With PBEsol, we obtain for cubic Cu<sub>4</sub>NCl in P-43m, No. 215 a formation energy of 0.30 eV per atom.